Computed values

Compound  Space group  System  Method  Remark  Result  measured
CuAu-ordered copper indium sulfide  P-4m2  -  optPBE-vdW  -  reflectivity R(λ = 589 nm) 25.28 %; RI at 589 nm 2.741; extinction coefficient k at 589 nm 0.824; RI at 193 nm 1.998; extinction coefficient k at 193 nm 1.546  CuInS2 (chalcopyrite, I-42d): refractive index = 2.6
Zn2SnS4  P-42m  -  SOGGA11  -  reflectivity R(λ = 589 nm) 19.48 %; RI at 589 nm 2.573; extinction coefficient k at 589 nm 0.123; RI at 193 nm 2.101; extinction coefficient k at 193 nm 1.195  -
TaNb3SeS11  Pm  -  rev-vdW-DF2  -  reflectivity R(λ = 589 nm) 45.70 %; RI at 589 nm 4.322; extinction coefficient k at 589 nm 1.874; RI at 193 nm 1.498; extinction coefficient k at 193 nm 2.240  -
Na6S2O9  I4/mmm  -  DFT (PBEsol)  -  reflectivity R(λ = 589 nm) 5.599 %; RI at 589 nm 1.620; extinction coefficient k at 589 nm 0.000; RI at 193 nm 1.736; extinction coefficient k at 193 nm 0.206  -
SrP3  C2/m  -  DFT (PBEsol)  -  reflectivity R(λ = 589 nm) 40.15 %; RI at 589 nm 4.111; extinction coefficient k at 589 nm 1.162; RI at 193 nm 1.716; extinction coefficient k at 193 nm 2.475  -
Ti3Nb3Pt2  R32  -  DFT (PBEsol)  -  reflectivity R(λ = 589 nm) 70.92 %; RI at 589 nm 3.118; extinction coefficient k at 589 nm 5.093; RI at 193 nm 1.228; extinction coefficient k at 193 nm 2.617  -
MgSO4  I-4  V substituting for S, 1 in 4  DFT (PBEsol)  -  reflectivity R(λ = 589 nm) 6.169 %; RI at 589 nm 1.639; extinction coefficient k at 589 nm 0.150; RI at 193 nm 1.573; extinction coefficient k at 193 nm 0.080  -
Cs2NiBrCl5  I4mm  I substituting for Cl (site 1 of 2), 20% I  DFT (PBEsol)  doubtful  reflectivity R(λ = 589 nm) 14.19 %; RI at 589 nm 1.763; extinction coefficient k at 589 nm 0.764  -